[r2SCAN+rVV10] rhombohedral K₂NpI₆ in R3̄: layer exfoliation energy = 10.7 meV/Å², energy of exfoliation = 71 meV atom⁻¹, monolayer ionization energy = 6.65 eV, monolayer electron affinity = 5.15 eV